DFT results

cubic Ni$_3$Al (trinickel aluminide) (space group Pm$\bar{3}$m), I interstitial defect (I$_{i}$), most stable site, I takes a site of Al and pushes that atom out, I next to 12 Ni, one Al atom moved from its own site to a site of Ni, host Ni displaced off the lattice sites, I taken from HI with release of H2 by r²SCAN (remark: not checked against measurements; run without spin, though r2SCAN would give the crystal moments; the lowest interstitial has a host atom off its site, which may take a high barrier to reach; in the undisturbed crystal it would dissolve less, bind to vacancies much more strongly and perhaps move faster; the small cell strains the interstitial, raising its energy) -> energy of solution ΔE$_{sol}$ (ZPE not included) 6.58 eV, ZPE-corrected solution energy 6.60 eV